First-principles data

formula & symmetry & system & functional & remark & result \\
\hline
α-cristobalite SiO2(101) surface with 4.9 single silanol groups per nm² & - & C atom (in C7H12HfN; bonded to H, 2 C and Hf; one of 5 alike) of the adsorbed product of the step O-Hf(C5H5)(NMe2)2* + H2 → O-HfH(C5H5)(NMe2)* + HNMe2 (earlier: HfCp(NMe2)3 binds at O-H and loses NMe2 as HNMe2), coverage 0.61 per nm² & r²SCAN ΔSCF on r²SCAN+rVV10 geometries & not checked against measurements; the product may have lower forms & ΔEB(C 1s) vs. C bonded to H, 2 C and Hf in HfCp(NMe2)3(g) 0.37 eV \\
Ru(0001) surface with a 1/4 ML p(2×2) oxygen adlayer in hcp hollow sites & - & C atom (in C2H6N; bonded to 3 H and N; C-N 1.47 Å) of the adsorbed product of the step Hf(NMe2)4 → Hf(NMe2)3* + NMe2*, coverage 0.99 per nm² & r²SCAN ΔSCF on r²SCAN+rVV10 geometries & not checked against measurements; the product may have lower forms & core-level C 1s binding-energy shift (relative to C bonded to 3 H and N in gaseous Hf(NMe2)4, a mean over 8 such atoms, after adding the adsorbate-free surface's work function) -0.46 eV; initial-state part of the C 1s shift (relative to C bonded to 3 H and N in gaseous Hf(NMe2)4, a mean over 8 such atoms, after adding the adsorbate-free surface's work function) 1.72 eV; final-state (screening) part of the C 1s shift (relative to C bonded to 3 H and N in gaseous Hf(NMe2)4, a mean over 8 such atoms, after adding the adsorbate-free surface's work function) -2.18 eV \\
Co(0001) (clean surface) & - & C atom (bonded to H and 2 C, and to 2 Co of the surface; one of 2 alike) of intact adsorbed thiophene, coverage 1.19 per nm² & RPBE ΔSCF on r²SCAN+rVV10 geometries & not checked against measurements; at best metastable, as a reacted form is lower & core-level C 1s binding-energy shift (relative to C bonded to H and 2 C in gaseous thiophene, after adding the adsorbate-free surface's work function) -0.94 eV \\
Ni(111) (clean surface) & - & C atom (in C2H5; bonded to 3 H and C) of the adsorbed product of the step ZnEt2 → ZnEt* + Et*, coverage 1.20 per nm² & r²SCAN ΔSCF on r²SCAN+rVV10 geometries & not checked against measurements; the product may have lower forms & C 1s core-level shift vs. C bonded to 3 H and C in gaseous DEZ (adsorbate-free surface work function added) -1.06 eV; initial-state part of the C 1s shift (relative to C bonded to 3 H and C in gaseous ZnEt2, after adding the adsorbate-free surface's work function) 1.36 eV; final-state (screening) part of the C 1s shift (relative to C bonded to 3 H and C in gaseous ZnEt2, after adding the adsorbate-free surface's work function) -2.42 eV \\
4H-SiC & P63mc & F on C's site next to Si on C's site, 4H polytype, charge +1, on the C site with 4 Si at 1.89 Å, atom: C with 4 Si at 1.86 to 1.92 Å, 3.2 Å from the defect & r²SCAN ΔSCF & such values missed their lab check & ΔEB(C 1s) relative to the same site in the perfect lattice 0.86 eV; C 1s binding energy minus its site-averaged value in the defect-free lattice 0.83 eV; initial-state contribution to the C 1s core-level shift relative to the same site in the perfect crystal 0.93 eV; core-hole screening component of the carbon 1s XPS chemical shift vs. the same crystallographic site in the defect-free crystal -0.07 eV \\
hydroxylated wurtzite ZnO(10-10), with 3.0 terminal OH, 3.0 bridging OH and 3.0 H2O per nm² & - & C atom (in C9H21O3Ti; bonded to H, O and 2 C; one of 3 alike) of the adsorbed product of the step O-H* + Ti(OiPr)4 → O-Ti(OiPr)3* + iPrOH, coverage 0.75 per nm² & r²SCAN ΔSCF on r²SCAN+rVV10 geometries & not checked against measurements; the product may have lower forms & core-level C 1s binding-energy shift (relative to C bonded to H, O and 2 C in gaseous Ti(OiPr)4) -0.59 eV; initial-state part of the C 1s shift (relative to C bonded to H, O and 2 C in gaseous Ti(OiPr)4) 0.17 eV; final-state (screening) part of the C 1s shift (relative to C bonded to H, O and 2 C in gaseous Ti(OiPr)4) -0.76 eV \\
clean monoclinic HfO2(-111) surface & - & C atom (bonded to O and 2 C, and to O of the surface) of intact adsorbed acetone, coverage 0.76 per nm² & HSE06 ΔSCF on r²SCAN+rVV10 geometries & not checked against measurements; a bond of the surface opens & core-level C 1s binding-energy shift (relative to C bonded to O and 2 C in gaseous acetone) -1.02 eV \\
(0001) face of beta-Si3N4 bearing 6.0 NH2 and 6.0 NH species per square nanometre & - & C atom (in a molecule with no bond to the surface; bonded to 4 C; one of 2 alike) of intact adsorbed 2,2,6,6-tetramethyl-3,5-heptanedione (enol), coverage 0.67 per nm² & r²SCAN ΔSCF on r²SCAN+rVV10 geometries & not checked against measurements & core-level C 1s binding-energy shift (relative to C bonded to 4 C in gaseous Hthd, a mean over 2 such atoms) -0.92 eV; initial-state part of the C 1s shift (relative to C bonded to 4 C in gaseous Hthd, a mean over 2 such atoms) -0.15 eV; final-state (screening) part of the C 1s shift (relative to C bonded to 4 C in gaseous Hthd, a mean over 2 such atoms) -0.77 eV \\
4H-SiC substrate with its polar faces covered by nitrided SiO2 & - & C atom (bonded to 4 Si at 1.83 to 1.90 Å; 2.2 Å from the defect's centre; 4.0 Å into the 4H-SiC from the interface at the Si face (0001) of 4H-SiC) at interstitial H (charge -1; 2.5 Å into the 4H-SiC from the interface at the Si face (0001) of 4H-SiC) in a stack & r²SCAN ΔSCF on HSE06 geometries & atoms' shifts narrowly missed their lab check; one small model of the interface & C 1s binding energy shift with respect to the same atom without the defect -0.74 eV \\
pristine (0001) facet of α-phase Al2O3 & - & C atom (bonded to 3 H and N; one of 4 alike) of intact adsorbed Zr(NEtMe)4, coverage 0.73 per nm² & PBEsol ΔSCF on r²SCAN+rVV10 geometries & not checked against measurements & C 1s CLS relative to gas-phase Zr(NEtMe)4 reference (C bonded to 3 H and N, mean over 4 atoms) -0.28 eV \\
clean Si0.5Ge0.5(100)-p(2×2) with buckled dimers & - & C atom (in C2H6N; bonded to 3 H and N; one of 2 alike) of reacted Sn(NMe2)4 (split into C6H18N3Sn (on Ge and Si) and C2H6N (on Si)), coverage 0.82 per nm² & r²SCAN ΔSCF on r²SCAN+rVV10 geometries & not checked against measurements; one random arrangement of the alloy; other products may be lower & XPS chemical shift of C 1s relative to carbon bonded to 3 H and N in gaseous tetrakis(dimethylamino)tin -0.59 eV; C 1s core-electron binding-energy shift excluding final-state relaxation, relative to C coordinated by 3 H and N in gas-phase Sn(NMe₂)₄ 1.06 eV; core-hole screening contribution to the carbon 1s shift relative to C bonded to 3 H and N in gaseous Sn(NMe2)4 -1.65 eV \\
Pd(111) (clean surface) & - & C atom (bonded to H and 2 C, and to Pd of the surface) of intact adsorbed Ru(EtCp)2, coverage 0.95 per nm² & RPBE ΔSCF on r²SCAN+rVV10 geometries & not checked against measurements; partly dissociated, with a bond stretched by over 18% & EB(C 1s) + Φ(adsorbate-free surface) − EB(C 1s of C bonded to H, 2 C and Ru in gaseous Ru(EtCp)2, heavy neighbors at 1.43, 1.43 and 2.18 Å) -0.85 eV \\
Pt(111) (clean surface) & - & C atom (bonded to 3 H and N; one of 4 alike) of intact adsorbed SiMe2(NMe2)2, coverage 0.94 per nm² & RPBE ΔSCF on r²SCAN+rVV10 geometries & not checked against measurements & vacuum-referenced C 1s binding-energy shift (work function of the adsorbate-free surface added) vs. gas-phase SiMe2(NMe2)2 (C bonded to 3 H and N) -0.06 eV \\
Ge(100)-p(2×2) (clean, buckled dimers) & - & C atom (bonded to 3 H and C; one of 2 alike) of intact adsorbed AlMe2(OiPr), coverage 0.78 per nm² & r²SCAN ΔSCF on r²SCAN+rVV10 geometries & not checked against measurements & shift in carbon 1s binding energy from that of carbon bonded to 3 H and one C in gaseous dimethylaluminium isopropoxide -0.84 eV; initial-state part of the C 1s shift (relative to C bonded to 3 H and C in gaseous AlMe2(OiPr)) 0.79 eV; C 1s final-state (relaxation) shift relative to C bonded to 3 H and C in gas-phase DMAI -1.63 eV \\
TiO2(001) (anatase, hydroxylated, terminal OH at 4.7 nm⁻²) & - & C atom (in C11H18OTi; bonded to 3 C and Ti; one of 5 alike) of the adsorbed product of the step O-H* + O-Ti(C5Me5)(OMe)2* → (O)2Ti(C5Me5)(OMe)* + MeOH (earlier: Ti(C5Me5)(OMe)3 binds at O-H and loses OMe as MeOH), coverage 0.78 per nm² & PBEsol ΔSCF on r²SCAN+rVV10 geometries & not checked against measurements; the real surface's full reconstruction is left out; the product may have lower forms & core-level C 1s binding-energy shift (relative to C bonded to 3 C and Ti in gaseous Ti(C5Me5)(OMe)3) 0.24 eV \\
gaseous phenol & - & C atom (bonded to H and 2 C; the 3rd highest in binding energy of 3 such), isolated molecule & all-electron r²SCAN ΔSCF on r²SCAN+rVV10 geometries & - & shift in C 1s core ionisation energy relative to carbon attached to 4 H in CH4 gas -0.82 eV \\